First-principles data

[r2SCAN on r2SCAN+rVV10 geometries] CH3-terminated amorphous SiO2 (4.1 Si-CH3 nm⁻²), surface Si atom (bonded to 2 O and C; 1.8 Å below the adsorbate-free surface's top heavy atom) beside reacted atomic H (turned into CH4 (with CH3 from the slab, with no bond to the surface)), 0.69 nm⁻² coverage (remark: one small patch, and a learned potential made the glass; other products may be lower): Q_Bader of Si (ground state) = 2.31 e, final-state partial charge on Si from Bader analysis, including the charge of the core hole = 2.24 e, local spin magnetic moment on Si in the ground state = 0.29 μB, on-site spin magnetic moment μ_s of Si (XPS final state, with core hole) = 0.35 μB
[r2SCAN on r2SCAN+rVV10 geometries] Si(100)-(2×1), with one H on each dimer atom, surface Si atom (bonded to H and 2 Si, and to C of the adsorbate; 0.1 Å above the adsorbate-free surface's top heavy atom) beside reacted EtCOOH (inserted into a surface Si-Si bond), coverage 0.85 per nm² (remark: other products may be lower): Q_Bader of Si (ground state) = 1.29 e, final-state partial charge on Si from Bader analysis, including the charge of the core hole = -0.07 e